DFT results

formula  space group  case  functional  workfunction [eV]
Al1 Ga1 Ge1  No. 216  (110) surface, 11.0 Å thick layer  rSCAN  4.53